EuFeOSe in P4/nmm by r2SCAN → colour CIELAB (L*) 59, colour CIELAB (a*) 5, colour CIELAB (b*) 20, colour CIELAB (C*) 20
tetragonal LaYMgZn in P4mm, no. 99 by r2SCAN → mean Bader charge (La) 0.87 e, mean Bader charge (Y) 1.24 e, mean Bader charge (Mg) -0.52 e, mean Bader charge (Zn) -1.59 e
ScAlTe3 in Ama2 by r2SCAN+rVV10 → mean Bader charge (Sc) 1.70 e, mean Bader charge (Al) 1.98 e, mean Bader charge (Te) -1.23 e
orthorhombic La2GeSb in Cmcm, no. 63 by r2SCAN+rVV10 → nearest neighbours (Ge–Ge) 2.86 Å, nearest neighbours (La–Sb) 3.12 Å
orthorhombic Sc6MgAl5 in Cmmm, no. 65 by r2SCAN → width of hyperbolic range 0.00 eV, mean interband ε2 from 800 to 2500 nm 19
V2RhPt in P4/mmm by r2SCAN → permittivity at 633 nm (ε1) -0.81, permittivity at 633 nm (ε2) 44
V2IrAl in F-43m by r2SCAN → states at Fermi level with spin-orbit coupling 0.56 per eV per atom, cohesive energy with spin-orbit coupling 5.45 eV/atom
orthorhombic Ca3IrSi3 in Cmcm, no. 63 by r2SCAN → computed band gap 0.0 eV